Within evGW0 from r2SCAN, monoclinic LiMgAlO3 in C2/m is found to have an evGW0 direct band gap of 9.69 eV. tetragonal Ba2RhIrSb2 in P-4m2 was studied in r2SCAN+rVV10, where its density ρ equals 8.22 g cm⁻³, its cohesive energy of the solid equals 4.60 eV atom⁻¹ and its D(E_F) equals 0.488 per eV per atom.